{"compound": "monoclinic Cu4BiAs3S4", "space_group": "Pm", "system": "-0.8% biaxial strain in the (001) plane", "method": "GGA-PBEsol", "cell parameter a [Å]": 5.370, "unit-cell edge length b [Å]": 3.829, "c [Å]": 11.58, "density [g/cm³]": 5.694, "mean nearest-neighbour (NN) spacing [Å]": 2.284, "shortest As–neighbor distance in the first coordination shell [Å]": 2.283}